Compound	Space group	Case	Functional	Result
orthorhombic ordered InSbSe1.5Te1.5	Imm2, No. 44	-3% uniaxial deformation along [001], cell otherwise fixed	PET-MAD-S 1.6 (machine-learned potential)	ΔE vs. the undeformed cell 5.270 meV atom⁻¹; applied uniaxial stress (σ > 0 for tension) -2.081 GPa
trigonal C5Si	P3m1, No. 156	-0.75% biaxial strain parallel to (0001)	PBE0	theoretical E_g^dir 4.991 eV